Computed values

Crystal  Case  Functional  Remark  Result
a 2-atom Rh cluster on Si(100)-(2×1), with one OH and one H on each dimer, and every OH on the same side of the row  lowest form found, including any reaction with the surface  r2SCAN+rVV10  an atom lies within the surface; it reacts with the surface, and a lower structure may well be missing  shortest intracluster Rh–Rh distance 3.20 Å; nearest-neighbor distance to a surface Si atom 2.24 Å; Bader net charge on the supported cluster (positive = electron-deficient) -1.67 e; net Hirshfeld spin moment of the cluster 0.0 μ_B; cluster–support adhesion energy, E_adh (gas-phase cluster fixed in the adsorbed geometry as reference, positive for binding) 9.14 eV
5-atom Rh cluster on β-Si3N4(10-10) with 4.5 NH2 and 4.5 NH per nm²  lowest-energy 3D or upright configuration  r2SCAN+rVV10  may include a change of the surface itself; an atom lies within the surface  shortest intracluster Rh–Rh distance 2.36 Å; nearest-neighbor distance to a surface N atom 2.13 Å; Bader net charge on the supported cluster (positive = electron-deficient) -0.43 e; net Hirshfeld spin moment of the cluster 1.0 μ_B; cluster–support adhesion energy, E_adh (gas-phase cluster fixed in the adsorbed geometry as reference, positive for binding) 5.04 eV
4-atom Rh cluster on single-layer hexagonal BN  minimum-energy surface-parallel geometry  r2SCAN+rVV10  -  shortest intracluster Rh–Rh distance 2.55 Å; nearest-neighbor distance to a surface N atom 2.16 Å; Bader net charge on the supported cluster (positive = electron-deficient) 0.18 e; net Hirshfeld spin moment of the cluster 5.8 μ_B; cluster–support adhesion energy, E_adh (gas-phase cluster fixed in the adsorbed geometry as reference, positive for binding) 2.15 eV
2-atom Rh cluster on TiN(111), with a full layer of O in the places of the next N, and H on one O in three  lowest-energy 3D or upright configuration  r2SCAN+rVV10  an idealized termination  shortest intracluster Rh–Rh distance 2.30 Å; nearest-neighbor distance to a surface O atom 2.20 Å; Bader net charge on the supported cluster (positive = electron-deficient) 0.16 e; net Hirshfeld spin moment of the cluster 3.8 μ_B; cluster–support adhesion energy, E_adh (gas-phase cluster fixed in the adsorbed geometry as reference, positive for binding) 1.65 eV